crystal  space group  system  theory  remark  result  experimental value
BiSbTe3  -  sheet, two layers, turned 180°, Te over Bi  HSE06@PBE  -  calculated smallest valence-to-conduction band gap at the same k-point 0.816 eV  -
N3Sc2Y  P-3m1  -  PET-OMAD-S (machine-learned potential)  -  bulk modulus B 187 GPa  -
AlAs4Ga2In  Pm  -  PET-OMAD-S (machine-learned potential)  -  volume 24 Å3/atom  -
K2PtS2  Immm  -  PBE  -  ΔH_f -1.0 eV per atom  -
C4GePb2Si  P3m1  1 + 1 superlattice  PBE  -  CBM effective mass 0.07 m₀  -
ordered Zr0.5Ti0.5  P-3m1  4 + 4 superlattice  PBEsol  -  volume 19 Å3/atom  -
RbCl  Pm-3m  -  PBE  -  polycrystalline longitudinal elastic wave velocity v_l 3.015 km s⁻¹; transverse elastic wave velocity in the polycrystal 1.664 km s⁻¹; Debye temperature derived from elastic moduli 174.1 K  RbCl (rock salt, Fm-3m): longitudinal speed of sound = 3.074 km/s (298 K, Hill average of single-crystal elastic constants, ultrasonic pulse), transverse speed of sound = 1.653 km/s (300 K, Hill average of single-crystal elastic constants, ultrasonic pulse), Debye temperature = 166.6 K (300 K, from elastic constants, Hill average of single-crystal elastic constants, ultrasonic pulse)
AgF4Y  R-3m  -  HSE06@PBE  -  calculated bandgap 4.3 eV  -
Al2BaGa2  I4/mmm  1 + 1 superlattice  PBE  -  electronic density of states near the Fermi level (within about 0.4 eV) 0.294 states/eV per atom  -
HfSnCO  R3m  -  r2SCAN  -  ΔH_f -1.3 eV per atom  -
NaAgCl2  P4/mmm  1 + 1 superlattice  PBE  -  CBM effective mass 0.31 m₀  -
S2W  -  atomically thin sheet, two layers, parallel, S over S  r²SCAN+rVV10  -  conduction band minimum below the vacuum level 3.9 eV  -
MoS2  -  atomically thin sheet  optB88-vdW  -  conduction band minimum below the vacuum level 4.4 eV  -
BiBrInP  -  atomically thin sheet  r²SCAN+D3(BJ)  doubtful: it includes the strain energy of another functional's geometry  ΔH_f -0.3 eV per atom  -
GaInSSe  -  atomically thin sheet  revPBE+D3(BJ)  -  ionization energy 5.8 eV  -
O4TiW  Cmmm  1 + 1 superlattice  PBE  -  volume 11 Å3/atom  -
Te2W  -  atomically thin sheet, two layers, parallel, Te over a hollow  rev-vdW-DF2  -  unit cell dimension a 3.550 Å; average nearest-neighbor distance 2.742 Å; height difference Δz between the highest and lowest atoms 10.76 Å; distance between the centres of the two layers 7.114 Å  -
VAsBr  -  sheet, two layers, turned 180°, As over a hollow  LDA  -  electronic density of states near the Fermi level (within about 0.2 eV) 1.003 states/eV per atom; degree of spin polarisation around E_F -13.60 %; largest atomic spin magnetic moment 0.462 Bohr magnetons  -
C6GeHfSi4  P3m1  2 + 2 superlattice  PBEsol  -  CBM effective mass 0.89 m₀  -
AgGaO2  P3m1  -  LDA  doubtful  electronic density of states near the Fermi level (within about 0.4 eV) 0.187 states/eV per atom  -
CSSiSn  -  atomically thin sheet, two layers, turned 180°, Sn over Sn  HSE03  doubtful  conduction band minimum below the vacuum level 3.5 eV  -
MnCdPI  P3m1  -  r²SCAN+rVV10  -  electronic density of states near the Fermi level (within about 0.4 eV) 0.328 states/eV per atom; degree of spin polarisation around E_F -20.06 %; largest atomic spin magnetic moment 4.135 Bohr magnetons  -
ZrSnSe4  C2/m  -  PBE+D3(BJ)  -  volume 25 Å3/atom  -
BiSbSeTe2  -  atomically thin sheet, two layers, turned 180°, Te over Se  PBEsol+D3  -  calculated bandgap 0.5 eV  -
CoCu2Pt  P4mm  -  EAM (force field)  -  C44 83.81 GPa; highest zone-center phonon frequency of the computed cell 275.4 cm-1; Poisson's ratio from the Hill-averaged bulk and shear moduli 0.348; polycrystalline longitudinal elastic wave velocity v_l 4.083 km s⁻¹; transverse elastic wave velocity in the polycrystal 1.974 km s⁻¹; Debye temperature derived from elastic moduli 287.4 K  -
ordered Zr0.5Ti0.5Br  -  atomically thin sheet, two layers, parallel, Br over a hollow  PBE+D3(BJ)  doubtful  work function φ 4.1 eV  -
L21 Co2SnV  -  -  LDA (VWN)  -  largest atomic spin magnetic moment 0.902 Bohr magnetons  -
NbSeTe  -  atomically thin sheet, two layers, parallel, Se over Te  PBE+D3(BJ)  -  electronic density of states near the Fermi level (within about 0.2 eV) 1.035 states/eV per atom; adhesion energy between the two layers 0.405 J/m2  -
Co2Ge3Ni2Si  Pm  1 + 1 superlattice  PBE  -  electronic density of states near the Fermi level (within about 0.4 eV) 0.421 states/eV per atom  -
SSeTa  -  atomically thin sheet  LDA  doubtful  work function φ 6.0 eV  -
AlO3Sb  Pm-3m  -  PBEsol  -  harmonic average of the effective mass of holes over crystal directions 0.264 m₀  -
SSeSn  -  atomically thin sheet, two layers, turned 180°, Se over S  r²SCAN+D3(BJ)  -  calculated smallest valence-to-conduction band gap at the same k-point 1.338 eV  -